r2SCAN gives a random substitutional alloy of CoGa0.5Al0.5 (Pm-3m) a mixing energy of -0.7 meV atom⁻¹, a mixing enthalpy interaction parameter of -0.005 eV per shared site, a spin magnetisation per atom of 0.00 Bohr magnetons per atom, a density of 7.75 g/cm³ and a (V − V_Vegard)/V_Vegard of -0.1 %.
r2SCAN predicts that a random substitutional alloy of HfGe0.5Si1.5 (Cmcm) has a mixing energy of 9.6 meV atom⁻¹, a mixing enthalpy interaction parameter of 0.076 eV per shared site, a density of 8.57 g/cm³ and a (V − V_Vegard)/V_Vegard of 0.1 %.